DD-PBE0 on HSE06 geometries gives F on N's site next to Fe on Ga's site in wurtzite GaN (space group P63mc) (charge +1, spin 2, about Cs symmetry, nucleus: Ga with 4 N at 1.92 to 1.96 Å, 3.21 Å from the atom with the most spin, mean of 2 alike) (remark: the isotropic part lacks core polarization) an isotropic ⁶⁹Ga hyperfine coupling a of 14.2 MHz and an axial ⁶⁹Ga hyperfine coupling b (A∥ = a + 2b) of 1.19 MHz.

HSE06 gives In on Ga's site next to S on O's site in beta-Ga2O3 (space group C2/m) (charge +1, spin 1/2, on the O site with 3 Ga at a mean 1.91 Å and the Ga site with 6 O at a mean 2.00 Å, about C1 symmetry, nucleus: Ga with 3 O at 1.81 to 1.83 Å and 1 S at 2.23 Å, 2.23 Å from the atom with the most spin) (remark: this charge is never the stable one; the isotropic part lacks core polarization) an isotropic ⁶⁹Ga hyperfine coupling a of -38.7 MHz and an axial ⁶⁹Ga hyperfine coupling b (A∥ = a + 2b) of -1.41 MHz.